Calculated properties

With r²SCAN, we obtain for Zn replacing Al at the (112)[1-10] STGB in θ-CuAl2 (most compressed Al substitutional site, solute coverage 1/0.83 nm⁻²) (remark: not checked against measurements) a segregation energy E_seg (zero: solute substituting in bulk CuAl2, negative: bound) of -0.31 eV.